Calculated properties

At the HSE06 ΔSCF on r²SCAN+rVV10 geometries level, an O atom (in CHO2; bonded to C, and to Zr of the surface; one of 2 alike) of reacted HCOOH (split into CHO2 (on Zr) and H (on O)) on bare monoclinic ZrO2(-111) (coverage 0.75 per nm²) (remark: its lab check passed, but had no case like this; other products may be lower) shows an O 1s core ionization energy (relative to the vacuum level of the surface with no adsorbate, calibrated using one experimental peak) of 537.43 eV and an O 1s chemical shift referenced to the substrate's own O 1s line of 2.25 eV.